Computed values

Within PBEsol, Al substituting for Si (site 1 of 5) in SnSi5Ge5C (Pm) (1 in 10) is found to have a lattice constant a of 6.689 Å, a cell parameter along the b axis of 3.795 Å, a unit-cell parameter c of 9.587 Å, an average distance from the dopant site to its 4 nearest neighbors of 2.390 Å and a relative variation of the volume per atom of 0.411 %.